Calculated properties

| compound | space group | system | method | remark | surface energy [J/m²] | experiment |
|---|---|---|---|---|---|---|
| (111) Ru₃Sb surface | Pm3̄m | 4.5 Å film | r2SCAN | doubtful: it includes the strain energy of another functional's geometry | 1.14 | - |
| WMo2 | Fmmm | (100) surface, 7.8 Å film | r2SCAN | - | 3.77 | - |
| (112̄0) ordered Cd₀.₇₅Zn₀.₂₅S₀.₅Se₀.₅ surface | R3m | 10.3 Å film | Stillinger-Weber (force field) | - | 0.84 | - |
| (110) chalcopyrite zinc germanium diphosphide surface | - | 5.8 Å film | PET-OMat-S (machine-learned potential) | - | 0.76 | - |
| (100) In₂GaN₃ surface | Cmc2₁ | 5.2 Å film | LDA | - | 1.80 | - |
| (110) L10 NiFe surface | P4/mmm | 5.2 Å film | r2SCAN | doubtful: it includes the strain energy of another functional's geometry | 2.55 | - |
| (110) anatase titanium(IV) oxide surface | - | 4.0 Å film | PBE | - | 1.41 | TiO2 (anatase, I41/amd): mean surface energy 0.7 J/m² |
| NiZnSe2 | R-3m | (11-20) surface, 5.4 Å film | LDA | doubtful: it includes the strain energy of another functional's geometry | 0.87 | - |
| (112̄0) ordered Ga₀.₅Al₀.₅As₀.₅Sb₀.₅ surface | P3m1 | 8.4 Å film | SevenNet-l3i5 (machine-learned potential) | - | 0.44 | - |
| (100) ordered Mg₀.₅Zn₀.₅O surface | Cmmm | 7.9 Å film | r2SCAN | - | 3.17 | - |
| PdTe2 | P-3m1 | (10-10) surface, 14.0 Å film | r2SCAN+rVV10 | doubtful: it includes the strain energy of another functional's geometry | 0.57 | - |
| (010) MgAl₅ surface | C2/m | 8.8 Å film | MEAM (force field) | - | 0.80 | - |
| (112̄0) ordered Cs₀.₅Rb₀.₅H surface | R3̄m | 4.3 Å film | PBE+D4 | doubtful: it includes the strain energy of another functional's geometry | 0.26 | - |
| (112̄0) ordered Na₀.₇₅Li₀.₂₅S surface | P6̄m2 | 6.5 Å film | PBEsol | - | 0.39 | - |
| CoZnAsBr | R3m | (11-20) surface, 3.5 Å film | LDA | - | 0.55 | - |
| (112̄0) MoRh surface | P6̄m2 | 4.1 Å film | PET-OMat-S (machine-learned potential) | - | 2.43 | - |
| Li2BiNbO6 | R-3 | (11-20) surface, 10.3 Å film | vdW-DF-cx | doubtful: it includes the strain energy of another functional's geometry | 1.11 | - |
| (0001) hcp metallic silver surface | P6₃/mmc | 7.0 Å film | PBEsol | - | 1.03 | Ag (Fm-3m): mean surface energy 1.14 J/m² (crystal-vapour) |
| (100) Cu₆Zn surface | C2/m | 5.1 Å film | PBEsol | - | 1.85 | - |
| (112̄0) ordered PbS₀.₅Se₀.₅ surface | R3̄m | 6.4 Å film | r2SCAN | doubtful: it includes the strain energy of another functional's geometry | 0.62 | - |
| (112̄0) anti-CdI2-type dititanium monoxide surface | - | 6.0 Å film | PBE | - | 2.14 | - |
| Ta2O5 | Cmmm | (010) surface, 13.0 Å film | r2SCAN | doubtful: it includes the strain energy of another functional's geometry | 0.79 | - |
| beta-LiPb | Pm-3m | (110) surface, 12.4 Å film | PET-OMat-S (machine-learned potential) | - | 0.44 | - |
| antifluorite Mg2Sn | Fm-3m | (110) surface, 14.3 Å film | LDA | doubtful: it includes the strain energy of another functional's geometry | 0.70 | - |
| (100) Ni₂AlSb surface | Pmn2₁ | 7.7 Å film | PBE | - | 1.20 | - |
| Al3Co | Pm-3m | (111) surface, 4.3 Å film | SevenNet-0 (machine-learned potential) | - | 0.90 | - |
| (100) Al₃Sn surface | I4/mmm | 10.6 Å film | PBEsol | - | 0.69 | - |
| (110) lithium zinc nitride surface | F4̄3m | 5.2 Å film | PBEsol | - | 1.22 | - |
| (001) iron monoboride surface | Cmcm | 7.4 Å film | LDA | doubtful: it includes the strain energy of another functional's geometry | 3.72 | - |
| (110) CsCl-type TiFe surface | - | 8.2 Å film | PBEsol | - | 2.85 | - |
| (010) RuRhCoAl₃ surface | Amm2 | 4.1 Å film | MACE-MPA-0 (machine-learned potential) | - | 2.18 | - |
| ZnSnCTe | R3m | (11-20) surface, 5.6 Å film | LDA | doubtful: it includes the strain energy of another functional's geometry | -0.29 | - |